Calculated properties

With PBEsol ΔSCF on HSE06 geometries, we obtain for an O atom (bonded to 2 Si at 1.65 Å with an angle of 127°; 2.5 Å from the defect's centre; 1.4 Å into the Si0.5Ge0.5 from the interface) at interstitial H (charge 0; spin moment 1 μB; 0.6 Å into the amorphous SiO2 from the interface) in a stack of SiO₂/Si₀.₅Ge₀.₅(001) stack with the Si₀.₅Ge₀.₅ coherently strained to silicon (remark: atoms' shifts narrowly missed their lab check; one small model of the interface; the alloy is an ordered stand-in; includes a wider rearrangement of the stack; includes this model's interface dipole) an initial-state component of the O 1s binding-energy shift, referenced to the average peak position inside the pristine a-SiO₂ of 0.17 eV and a core-hole screening part of the oxygen 1s XPS peak shift from the mean position inside the defect-free amorphous SiO₂ layer of -1.48 eV.

Calculations on polar orthorhombic (Pca21) HfO2 with Ba on 6.25% of the cation sites and compensating vacancies on 3.12% of the O sites (clamped to the polar phase's (001) plane at +2% biaxial strain, in its own lowest orientation, one quasi-random Hf30Ba2O62 cell) with DFT (LDA) (remark: not checked against measurements) yield a smallest pseudocubic lattice constant of 4.925 Å, a second-longest pseudocubic lattice parameter of 5.072 Å and a longest cell edge in the pseudocubic setting of 5.330 Å.

With RPBE//rev-vdW-DF2, we obtain for the step from cyclo[CH(O)CH₂CH₂CHCHCH₂CH₂CH]* and O* (initial state) to cyclo[CCH(O)CH₂CH₂CHCHCH₂CH₂]* and OH* (final state) on the Rh(100) facet an E_TS − E_IS, with the reactants adsorbed separately as the initial state of 0.83 eV.

With r²SCAN+rVV10//rev-vdW-DF2, we obtain for the reaction CH₃OH* → CH₃O* + H* on Ru(0001) precovered with 2.9 TMM per nm² (1.02 nm² cell, tmm: trimethylenemethane) (remark: not checked against measurements) a reaction energy E_rxn, non-interacting separate adsorbates of -0.71 eV.

With DFT-PBEsol, we obtain for the band of the bend of OH bonded to two Ir (mixed with the bend of CH bonded to two C and Ru; the higher in wavenumber of 2 such; one mode per cell) at the reacting site after the step RuCp2 → C10H9Ru* + H* (RuCp2 dissociates at a C-H bond of a ring) on Ir(111), with a quarter layer of O in fcc hollows (2×2) (1.0 nm² cell) (remark: such values missed their lab check in r2SCAN+rVV10; the product may have lower forms) a harmonic frequency ω of 861 1/cm.

Calculations on the reaction cyclo[CCCHCHCH]* → CCHCHCHC* on Al/Cu-terminated θ-CuAl2(101) with rev-vdW-DF2 (remark: this method missed its lab check) yield an activation energy from the adsorbed reactant of 1.55 eV.

Calculations on a pair made of Y-site Ge and O-site F (GeY–FO) in cubic Y₂O₃ in Ia-3, no. 206 (charge -1, spin 1/2, on the Y site with 6 O at a mean 2.28 Å, about C1 symmetry, nucleus: Y with 6 O at 2.28 to 2.32 Å, 3.29 Å from the atom with the most spin) with DD-PBE0 on HSE06 geometries (remark: the isotropic part lacks core polarization) yield a ⁸⁹Y Fermi contact coupling a_iso of 0.10 MHz and an A_dip(⁸⁹Y) (A∥ = A_iso + 2A_dip) of -0.78 MHz.

Calculations on the 12 non-hydroxyl O atoms (those within 4 Å of the defect) at interstitial H (charge -1; as a hydroxyl; nearest metals Ga at 2.4 Å, Zn at 2.7 Å, Ga at 2.8 Å, Ga at 3.0 Å and Ga at 3.0 Å) in Ga-Zn-O in the amorphous phase (Ga:Zn at. ratio 2:1) with DFT-r2SCAN (remark: not checked against measurements; a learned potential made the glass; metals trap two of the electrons; without the cell's charged background, about 0.2 eV higher per unit of positive charge) yield a site-averaged initial-state O 1s CLBE shift relative to the same sites without the defect of -0.12 eV.

Calculations on a surface O atom (bonded to 2 H and Hf; donating an H bond to Cl, donating an H bond to O; 0.3 Å below the adsorbate-free surface's top heavy atom) beside reacted Si2Cl6 (split into Cl4Si2 (on O) and 2 × Cl (on Hf)) on hydroxylated (-111) surface of monoclinic HfO₂ (2.3 terminal OH/nm², 2.3 bridging OH/nm², 2.3 H₂O/nm²) (adsorbed at an areal density of 0.76/nm²) with r²SCAN on r²SCAN+rVV10 geometries (remark: other products may be lower) yield a ground-state QTAIM charge of O of -1.30 e and a Bader charge on core-ionised O, counting the hole's positive charge of -0.88 e.

With DFT-r2SCAN, we obtain for an O atom (bonded to 1 In, 1 Ga and 2 Zn at 1.88 to 2.27 Å) in amorphous In-Ga-Zn-O (In:Ga:Zn = 2:1:2) (defect-free, melt-quenched sample 5) (remark: such values missed their lab check; a learned potential made the glass; the sign means little, as η is near 1) a C_Q (e²qQ/h) of ¹⁷O of -2.57 MHz and an EFG tensor asymmetry of 0.97.

Calculations on the gas-phase reaction RuCl₄ + HI → RuCl₃I + HCl with PBE0-D3(BJ) on a saddle from the learned potential OrbMol-v2 (remark: not checked against measurements; DFT didn't confirm this saddle; a ground state's spin is unsure) yield a singlet TS electronic energy with respect to the isolated reactants of 26.1 kJ mol⁻¹.

With DFT-r2SCAN, we obtain for Ca on Ga's site with added H near the interface of Al2O3 on GaN(0001) (3.3 Å deep in GaN, interface 1, Ga-face (0001) GaN/Al₂O₃) (remark: one site in one model; its depth differs with its charge; not checked against measurements) an E_bind(H) referenced to H interstitial 5.1 Å deep in GaN, E_F at valence-band maximum of GaN, positive for binding of 1.32 eV, an E_b (positive = bound) vs. H_i at 5.1 Å depth in GaN, E_F = (E_V + E_C)/2 of GaN of 1.66 eV and an E_b (positive = bound) vs. H_i at 5.1 Å depth in GaN, E_F = E_CBM of GaN of 1.43 eV.

Calculations on Ge-site Sr (SrGe) in quartz-type GeO₂ with DFT-HSE06 (remark: this charge state isn't settled) yield a shortest Sr–O separation, defect charge -2 of 2.30 Å and a Sr displacement from the ideal lattice site, charge state -2 of 0.28 Å.

Calculations on O-site N (NO) in hafnon (HfSiO₄) (net magnetization 1 μB (q = 0), 0 μB (q = -1)) with DFT-HSE06 (remark: such barriers missed their lab check, and real ones can be far lower) yield a Marcus-theory energy barrier to electron capture, initial charge 0 of 2.28 eV and a Marcus barrier for hole capture in charge state -1 of 0.37 eV.

With transition-state theory on r²SCAN+rVV10, we obtain for the reaction TiCl3* → TiCl2* + Cl* (further dissociation; following TiCl4 → TiCl3* + Cl*; the grafted Ti is bonded to seven Co of the surface) on Co(0001) surface, no adsorbates or surface termination groups (cell cross-section 0.84 nm² parallel to the surface) (remark: not checked against measurements) a base-10 logarithm of the barrier-crossing rate constant in s⁻¹ at 100 °C of 6.0, a base-10 logarithm of the barrier-crossing rate constant in s⁻¹ at 200 °C of 7.4, a base-10 logarithm of the barrier-crossing rate constant in s⁻¹ at 300 °C of 8.3 and a base-10 logarithm of the barrier-crossing rate constant in s⁻¹ at 400 °C of 9.0.

Calculations on an ordered monolayer of the carboxylic acid C3H6O2 (R-COOH → RCOO* + H*, R = ethyl, H* on a surface anion) on clean GaN(10-10) (2.43 molecules per square nanometre, with 2 in the computational cell) with rev-vdW-DF2 (remark: this kind of calculation missed its lab check) yield an adlayer thickness from the outermost atom of the uncoated surface to that of the adsorbates, disregarding hydrogen of 3.7 Å.

Calculations on the band of the Hf-O stretch of OH bonded to Hf and O (mixed with the skeletal bend at O bonded to Hf and O; one mode per cell) at the reacting site after the step O-HfCl3* + H2O2 → O-HfCl2(OOH)* + HCl (earlier: HfCl4 binds at O-H and loses Cl as HCl) on α-cristobalite SiO₂(101) slab bearing 4.9 single silanols (≡Si-OH) per square nanometer of surface (cell covering 1.6 square nanometres) with DFT-PBEsol (remark: the product may have lower forms) yield a mean internuclear distance r of the bonds taking part in the stretch of 2.260 Å.

Calculations on Mg on Si's site next to vanadium (V, which isn't a vacancy) on Si's site in 4H-SiC in P63mc (4H polytype, charge 0, Cs symmetry, local vibrational mode: the 3rd highest of 3, mostly of atoms other than the defect's Mg, in a phonon gap) with RPBE at r²SCAN's lattice (remark: its lab check passed, but had no case like this) yield a harmonic mode frequency ω (96-site supercell, Brillouin zone sampled at one point) of 660 1/cm.

Calculations on Bi-site vanadium in alpha-Bi₂Te₃ with r²SCAN+rVV10 with HSE06 band edges (remark: this method missed its lab check) yield a maximum stable charge state of 0.00 e and a q_min (lowest stable charge state) of -1 e.

With PBE0-D3(BJ)//ωB97X-D3(BJ), we obtain for the reactant complex of the gas-phase abstraction Hf(N(CH3)2)3Cp + CH3 → Hf(CH3NCH2)(N(CH3)2)2Cp + CH4 (spin multiplicity 2) (remark: not checked against measurements) an enthalpy relative to the separated reactants at 298 K of -7.9 kJ mol⁻¹.

Calculations on the reaction Hf(Me2amd)2* + F* + H(Me2amd)(g) → Hf(Me2amd)3* + HF(g) (Me2amd = N,N'-dimethylacetamidinate) at the added Hf atom (originally bonded to 6 F) on HfF₄(100) with an extra HfF₄ formula unit (simulation cell with a 1.52 nm² cross-section parallel to the surface) with rev-vdW-DF2//r²SCAN+rVV10 (remark: not checked against measurements; a state may be metastable) yield a ΔE_rxn for the ligand-uptake step of 0.32 eV.

With r²SCAN+rVV10, we obtain for a gain peak (mostly the antisymmetric C-H stretch of CH3 bonded to Si) in the infrared difference spectrum (after less before, reacting groups only, field normal to the surface, 20 cm-1 line width) of the step O-H* + SiMe3(NMe2) → O-SiMe3* + HNMe2 on hydroxylated (001) surface of monoclinic ZrO₂ with 7.5 bridging OH groups per nm² (cell covering 1.1 square nanometres) (remark: such values missed their lab check in r2SCAN+rVV10; the product may have lower forms) a harmonic frequency ω of 3086 1/cm.

Calculations on a shorted metal-ferroelectric-metal structure of Pca2_1 ZrO₂(001) with W(110) as top and bottom electrodes (8 cation planes thick, bcc W strained to fit the film, abrupt single-domain model, polarization counted from cubic fluorite, with 1/2 O added and 1/2 H added for each outermost cation at its top interface, polarized toward the top interface, planes counted from the interface that the polarization points away from) with r²SCAN+rVV10 (remark: not checked against measurements) yield a local cation–anion polar displacement normal to the interface at cation plane 8 of 0.25 Å.

Calculations on dissolved Sb in cubic HfC in Fm-3m, no. 225 (chemical potentials bounded by the elemental phases or spontaneous vacancy formation, competing compounds not considered) with PBEsol on r²SCAN geometries (remark: the same calculation in r2SCAN missed its lab check) yield a Hf-rich equilibrium activation enthalpy of diffusion via V_C, with its most stable site as the zero of energy of 3.65 eV and a Q (V_C mechanism, equilibrium, C-rich, from the most stable site) of 6.13 eV.

Calculations on an ordered monolayer of the phosphonic acid C11H25O3P (R-PO(OH)2 → RPO3H* + ½ H2, R = undecyl) on clean RuAl(110) (3.99 molecules per square nanometre, with 1 in the computational cell) with BEEF-vdW on rev-vdW-DF2 geometries (remark: this kind of calculation missed its lab check; r2SCAN+rVV10's magnetism here may be an artefact; such changes were mostly too negative) yield a work-function modification Δϕ due to the coating of -0.97 eV.

Calculations on a Cl atom (in Cl3Ga; bonded to Ga; one of 2 alike) of reacted GaCl3 (inserted into a surface Ge-Si bond) on Si₀.₅Ge₀.₅(100)-(2×1):H with one H per dimer atom (adsorbed at an areal density of 0.82/nm²) with r²SCAN on r²SCAN+rVV10 geometries (remark: one random arrangement of the alloy; other products may be lower) yield a ground-state QTAIM charge of Cl of -0.58 e, a Bader charge on core-ionised Cl, counting the hole's positive charge of 0.10 e and a ΔN_Bader of the adsorbate (core-hole state minus ground state, overestimates charge transfer) of 0.35.

With DFT-r2SCAN, we obtain for monolayer PbSnSSe adopting the SnS structure, with Sn and S located above Pb and Se (undisplaced configuration, polar-phase lattice constants) (remark: not checked against measurements) a total energy minus that of the polar form of 136.97 meV per 4-atom cell.

Calculations on the band of the bend of CH bonded to two C and Ru (mixed with the skeletal bend at CH bonded to two C and Cu; bend of CH bonded to two C and Cu; the 6th highest in wavenumber of 6 such; 6 modes per cell) at the reacting site after the step RuCp2 → Ru(C5H5)* + C5H5* on bare Cu(111) (0.9 nm² cell) with r²SCAN+rVV10 (remark: such values missed their lab check in r2SCAN+rVV10; the product may have lower forms) yield an intensity-weighted ⟨ν̃_harm⟩ of 808 1/cm and a harmonic vibrational frequency upon H-to-D isotopic substitution of 649 1/cm.

With LC-ωPBE-D3(BJ)/SMD//B3LYP-D4, we obtain for the etch reaction of GeH(GeH₃)(OH)-GeH₃ with NH₄⁺/HF₂⁻ (germanium cluster model, Ge-Ge bond breaking, aqueous) (direct mechanism with no adduct intermediate, 3 additional explicit waters, preformed etchant complex at 1 mol/L) (remark: this method missed its lab check; a lower path may exist; ωB97M-V's barriers for Ge and SiGe are far above those from measured etch rates) a largest free energy barrier at 25 °C measured from the reactants or any preceding minimum of 153.1 kJ mol⁻¹ and a per-bond log10 TST rate (rate in s⁻¹) for 1 M preassociated etchant at T = 25 °C of -14.0.

Calculations on a Zn atom (bonded to 4 O at 1.98 to 2.08 Å) in amorphous Ga-Zn oxide (Ga:Zn = 1:5) (defect-free, quenched sample 6) with HSE06 on r²SCAN geometries (remark: such values missed their lab check; a learned potential made the glass) yield a nuclear quadrupole coupling constant C_Q of ⁶⁷Zn of -14.3 MHz.

With HISS, we obtain for W substituting for Ga near the a-Al₂O₃/a-InGaZnO₄ interface (2.6 Å into the a-InGaZnO₄ from interface 2) (remark: one site in one model; shallow levels aren't counted; includes a wider rearrangement of the stack) a stable defect charge from VBM to CBM of amorphous InGaZnO₄ of 3 e.

With harmonic transition-state theory on r²SCAN+rVV10//rev-vdW-DF2, we obtain for the dissociation of adsorbed IrCl(CO)₃ into adsorbed IrCl(CO)₂ and CO on the Al/Ir-terminated IrAl(110) surface bearing 2.0 CH₃CH(CH₂)CH₃ per nm² (1.02 nm² of surface per periodic cell) (remark: the same calculation in rev-vdW-DF2 missed its lab check on clean surfaces' barriers; may be too fast, as any rise to the separated fragments isn't counted; further bonds break past the saddle) a log10(reaction probability per collision from the gas) at 300 °C, site blocking by the layer ignored of 0.0.